Computed values

Task: estimate the DFT (PBEsol) result for Mn at a Ru site of the [-111] Σ7 (321) symmetric tilt grain boundary in RuAl with the CsCl structure (one solute atom per 1.00 nm²) (remark: not checked against measurements).
Answer: segregation energy from a substitutional site in bulk RuAl (negative if bound) (most stable site) -0.26 eV